In2CaGeO6 in R3, R3 atomic arrangement with 60% mixed pairs by DFT-HSE06 → computed energy band gap 2.61 eV
CoGaF6 in R-3, uniaxial strain ∥ [0001]: +1.5%, transverse dimensions constant by PBEsol+DMFT → largest persistent d-electron local moment in the paramagnet 3.821 Bohr magnetons, highest instantaneous on-site magnetic moment of the d electrons 3.842 Bohr magnetons
white tin (tin), -1.2% uniaxial deformation along [001] by PET-OMat-S (machine-learned potential) → strain energy 1.107 meV per atom, axial stress under uniaxial loading (tensile positive) -1.084 GPa
Au3Cd2AsO6 in C2/m, on the lattice of Ag3Cd2AsO6 by DFT-PBEsol → electronic DOS in a window of about ±0.4 eV centered on the Fermi energy 0.188 states/eV per atom